Calculated properties

Within GGA-PBE, a sheet of Mo1 Te4 W1 is found to have an a-axis length of 3.567 Å, a unit-cell parameter b of 6.180 Å, an average distance from each atom to its closest neighbor of 2.744 Å and a geometric thickness (center to center of the outermost atoms) of 3.631 Å.